A W atom (in Cl2OW; bonded to O and 2 Cl, and to Si of the surface) of reacted WOCl4 (split into Cl2OW (on Si) and 2 × Cl (on Si)) on bare Si(100), with buckled dimers (p(2×2)) (coverage 0.85 per nm²) was studied in PBEsol ΔSCF on r²SCAN+rVV10 geometries (remark: its lab check passed, but had no case like this; its calibration, in a metal, may not carry over; other products may be lower; less sure, as electrons probably drifted into a level that the hole pulls down; less sure for a transition metal in a compound), where its core-level W 4f7/2 binding energy (from the vacuum level of the adsorbate-free surface, calibrated to one measured line) equals 37.64 eV.